Computed values

Formula  Symmetry  Case  Method  Ionization energy [eV]
Al5As3Sb2  Cm  (010) surface, 4.2 Å film  PBEsol+D3  5.32
Hf2SnSe6  P-31m  sheet, 1 layer  rVV10  5.92
MgBe2Se3  Cc  (010) facet, t_film = 11.5 Å  TASK  6.14
orthorhombic perovskite CaTiO3  -  (001) facet, t_film = 8.0 Å  HSEsol  7.17
CuC3NH4I  P-1  free-standing 2D crystal, 2 monolayers  rVV10  4.60
BeZnTe2  Pna21  (010) facet, t_film = 12.4 Å  HLE17  6.69
CaO3  -  film, in (010) orientation,, ~9 Å thick  DFT-PBEsol  4.92
ordered Mg0.5Zn0.5S  Pnma  (100) facet, t_film = 9.4 Å  DFT-PBEsol  5.68
Ba2SiO4  P21/m  (010) facet, t_film = 8.5 Å  r²SCAN+D4  5.46
ScSiSe3  R-3  free-standing 2D crystal, layer number N = 1  DFT (LDA)  6.35
double perovskite Ca2AlNbO6  -  (010) facet, t_film = 8.1 Å  DFT-HSE06  6.85
ordered AlP0.4Sb0.6  R3m  (11-20) facet, t_film = 8.3 Å  DFT-PBEsol  5.11
KScSe2  -  film, in (11-20) orientation,, thickness: approx. 14 Å, indexing: ordered cell, substitution: Cs for outermost K  DFT-HSE06  4.07
SrSiAs2O8  C2/m  (100) facet, t_film = 3.9 Å  DFT-HSE06  6.56
La2Si2O7  C2/m  (110) facet, t_film = 17.0 Å  DFT-PBEsol  5.51
KBiTe2  R-3m  (11-20) facet, t_film = 9.0 Å  HSE12  5.10